Formula; Space group; Case; lab value; Method; Remark; Result
monoclinic AgLaSe₂; P2₁/c, No. 14; -; -; r²SCAN; -; V/N 25 Å^3/atom
NaNbO3; R3c; -; -; r²SCAN; -; "min. optical phonon freq. 101 cm^-1; width of the range with a negative dielectric constant within the 770–1250 cm⁻¹ window 77.7 cm^-1"
hexagonal Al₃AgCa₃Ge₂; P-62m, No. 189; -; -; linear response in r²SCAN; -; electron-phonon coupling constant λ 0.18
monoclinic Nb₂YO₆; C2/m, No. 12; (20-1) surface; -; r²SCAN+rVV10; -; specific surface energy 1.0 J/m²
tetragonal In₂AsP; I-42d, No. 122; -; -; HSE06+D3; -; "maximum phonon frequency ω_max at Γ (HSE06, no NAC) 342 cm^-1; fraction of the total IR intensity in the strongest line (HSE06) 33 %; integrated molar absorption coefficient of the strongest IR line at the HSE06 level 405 km/mol per formula unit; ΣI_IR/V (all modes, HSE06) 11.97 km/mol per Å³; position of the strongest IR peak (HSE06) 315 cm^-1"
tetragonal MnGe₂; I4/mcm, No. 140; (112) surface; -; r²SCAN; -; work function Φ 4.3 eV
monoclinic ordered Mg₁.₅Zn₀.₅Ag₃; P2₁/m, No. 11; -; -; r²SCAN; -; formation energy -0.1 eV atom⁻¹
zircon-type VGdO₄; -; temperature: 300, grain: 20; thermal conductivity 11.37 W/(m K) (zircon type, along c); Boltzmann equation in the hybrid HSE06; without scattering by spins; "direction-averaged lattice thermal conductivity κ_lat at 300 K from the HSE06 phonon BTE 7.70 W m⁻¹ K⁻¹; smallest eigenvalue of κ_lat (HSE06, phonon BTE, T = 300 K) 7.10 W m⁻¹ K⁻¹; κL anisotropy (max/min) at 300 K from the HSE06 phonon BTE 1.25; κl,avg (grain size 20 nm, 300 K, BTE/HSE06) 3.32 W m⁻¹ K⁻¹"
karrooite (Ti₂MgO₅); Cmcm, No. 63; -; -; r²SCAN+rVV10; -; magnetization M 0.0 μ_B/atom
monoclinic Ni₃Ca₂O₈; C2/m, No. 12; temperature: 300, mass of: Ca, mass: 300.0; -; Boltzmann equation in the hybrid HSE06, with Ca's mass set to 300; -; "proportion of lattice thermal conductivity due to interband phonon tunnelling at 300 K (Boltzmann transport, HSE06, modified mass for one element) 1.59 %; proportion of heat-carrying phonon scattering due to 4-phonon interactions at 300 K (Peierls-Boltzmann equation, HSE06 hybrid functional, one element assigned a different mass) 3.1 %; phonon mean free path at 50% cumulative lattice thermal conductivity at 300 K (BTE, HSE06, one element's mass changed) 90.9 nm; HSE06 phonon BTE thermal conductivity in the a direction at 300 K with a modified mass for one atomic species 9.90 W m⁻¹ K⁻¹; lattice thermal conductivity along the b axis at 300 K from the Boltzmann transport equation in HSE06 with the atomic mass of one element changed 12.17 W m⁻¹ K⁻¹; lattice thermal conductivity along the c axis at 300 K (BTE, HSE06) with the atomic mass of one element altered 14.33 W m⁻¹ K⁻¹"
cubic ordered Mg₀.₇₅Hg₀.₂₅Te; P-43m, No. 215; -; -; r²SCAN+rVV10; -; "largest principal value of the r2SCAN BTE lattice thermal conductivity tensor at 300 K 2.26 W m⁻¹ K⁻¹; relative increase in κph at T = 300 K with all elements monoisotopic (r²SCAN including dispersion forces) 1.9 %"
orthorhombic Al₂CaSe₄; Cccm, No. 66; -; -; HSE; -; calculated minimum vertical gap between the valence and conduction bands 4.06 eV